aqueous-phase [Cu(NO3)(H2O)5]+, octahedral, doublet, ligand bound by 1 O; ligand, in any protonation state: nitrate
functional: B3LYP-D4/C-PCM with 12 explicit outer waters
mean bond length from Cu to the ligand's O: 2.087 Å
mean bond length from Cu to water: 2.148 Å
number of hydrogen bonds donated to the outer waters: 9
number of hydrogen bonds accepted from the outer waters: 5

[Cu(NO3)2(H2O)4]⁰(aq), octahedral, doublet, ligand bound by 2 O; ligand, in any protonation state: nitrate
functional: B3LYP-D4/C-PCM with 12 explicit outer waters
mean bond length from Cu to the ligand's O: 2.414 Å
mean bond length from Cu to water: 2.006 Å
number of hydrogen bonds donated to the outer waters: 7
number of hydrogen bonds accepted from the outer waters: 6

[Cu(HO2)(OH)(H2O)3]⁰(aq), square pyramidal, doublet, ligand bound by 1 O, protonated at O; ligand, in any protonation state: peroxide
functional: B3LYP-D4/C-PCM with 12 explicit outer waters
mean bond length from Cu to the ligand's O: 1.971 Å
mean bond length from Cu to hydroxide: 1.929 Å
mean bond length from Cu to water: 2.184 Å
number of hydrogen bonds donated to the outer waters: 7
number of hydrogen bonds accepted from the outer waters: 6

aqueous-phase [Cu(HO2)(H2O)4]+, square pyramidal, doublet, ligand bound by 1 O, protonated at O; ligand, in any protonation state: peroxide
functional: B3LYP-D4/C-PCM with 12 explicit outer waters
mean bond length from Cu to the ligand's O: 1.952 Å
mean bond length from Cu to water: 2.104 Å
number of hydrogen bonds donated to the outer waters: 8
number of hydrogen bonds accepted from the outer waters: 3

[Cu(CO3)(H2O)4]⁰(aq), octahedral, doublet, ligand bound by 2 O; ligand, in any protonation state: carbonate
functional: B3LYP-D4/C-PCM with 12 explicit outer waters
mean bond length from Cu to the ligand's O: 2.019 Å
mean bond length from Cu to water: 2.241 Å
number of hydrogen bonds donated to the outer waters: 7
number of hydrogen bonds accepted from the outer waters: 7

[Cu(HO2)3(H2O)2]− in water, square pyramidal, doublet, ligand bound by 3 O, protonated at O ×3; ligand, in any protonation state: peroxide
functional: B3LYP-D4/C-PCM with 12 explicit outer waters
mean bond length from Cu to the ligand's O: 1.973 Å
mean bond length from Cu to water: 2.268 Å
number of hydrogen bonds donated to the outer waters: 3
number of hydrogen bonds accepted from the outer waters: 9